crystal & space group & functional & G [GPa] & Young's modulus E [GPa] \\
\hline
NiTiTe2 & P-3m1 & DFT (r2SCAN) & 45 & 107 \\